In–P oxidation reaction between HO2⁻ and the In(OH)2(H2O)–PH2 molecular cluster model of InP in aqueous solution, microsolvated by 3 additional H2O, c(etchant) = 1 mol/L, oxidation in multiple steps; r2SCAN-D4/SMD//B3LYP-D4 (remark: this method missed its lab check; includes the metal's uptake of water; the metal may hold too few waters); Gibbs free energy of the reactant complex relative to the separated reactants at 25 °C: -43.3 kJ mol⁻¹; Gibbs energy of the first transition state relative to the separated reactants (P-O forms, O-O breaks and 2 H transfers, 25 °C): 21.1 kJ/mol; Gibbs energy of the first intermediate relative to the separated reactants (with the bond whole and no new group other than water on the metal after the oxidant has split, 25 °C): -356.9 kJ/mol; G(TS2) − ΣG(isolated reactants) for the In–O bond-forming step at 25 °C: -343.4 kJ mol⁻¹; Gibbs energy of the second intermediate relative to the separated reactants (with the bond whole and a new group other than water on the metal after the oxidant has split, 25 °C): -346.4 kJ/mol; G(TS3, 2 H transfers) − ΣG(isolated reactants) at 25 °C: -327.3 kJ mol⁻¹
orthorhombic ZrSi (zirconium monosilicide) (Cmcm, #63), oxygen in an interstitial position; LAK + defect scattering theory (remark: not checked against measurements); orientationally averaged specific residual resistivity (dilute limit): 22.1 μΩ cm per at.%
monoclinic hafnia (P2_1/c, #14), carbon-nitrogen pair (C_O–N_O), charge 0, spin 1/2, on the O site with 4 Hf at a mean 2.20 Å and the O site with 3 Hf at a mean 2.08 Å, about C1 symmetry, nucleus: Hf with 5 O at 2.02 to 2.40 Å, 1 N at 2.09 Å and 1 C at 2.17 Å, 2.17 Å from the atom with the most spin; PBEsol on HSE06 geometries (remark: this charge is never the stable one); Voronoi spin population of the atom: 0.010 electrons
reaction RuF2* → RuF* + F* on Ru/Si-terminated CsCl-type RuSi(110); rev-vdW-DF2; Ru-F separation at the saddle point for the dissociating bond: 3.04 Å; modulus of the imaginary harmonic frequency of the transition structure on a rigid slab: 106 cm^-1; net QTAIM charge on the adsorbate in the transition state: -1.31 e; ΔE_ZPE‡ for the forward reaction: -0.02 eV
oxygen vacancy (V_O) close to the interface between amorphous La2O3 and amorphous HfO2, d = 3.5 Å into a-La2O3 from interface 2, 4 La nearest neighbors, EF − EV(a-La2O3) = 0, O2-molecule chemical potential; HISS (remark: one site in one model; a nearby site is lower; a lower state of another sort isn't counted; not converged with the cell's size; a lower structure may be missing; not checked against measurements); formation energy for a defect charge of +2: -2.00 eV
dissociation of adsorbed SiCH3 into adsorbed CH3 and Si on Mo(110); harmonic transition-state theory on r2SCAN+rVV10//rev-vdW-DF2 (remark: the same calculation in rev-vdW-DF2 missed its lab check on barriers); log10(kf/s⁻¹) at 200 °C: -1.1; log10(kf/s⁻¹) at 300 °C: 1.2; log10(kf/s⁻¹) at 400 °C: 2.8; log10 of the reverse rate constant in s⁻¹ at 300 °C, per site at unit coverages: 1.5
the gas-phase reaction CoCp(CO)(NMe3) → CoCp(CO) + NMe3; CCSD(T)//PBE0-D3(BJ) (remark: a ground state's spin is unsure; a large T1 diagnostic); bond dissociation enthalpy at 298 K: 71.2 kJ mol⁻¹
dissociative electron attachment to gas-phase Si2H5(NiPr2) producing NiPr2⁻ and Si2H5, parent molecule: (diisopropylamino)disilane; r2SCAN-D4//ωB97X-D3(BJ) (remark: not checked against measurements); thermochemical threshold at 0 K: 2.60 eV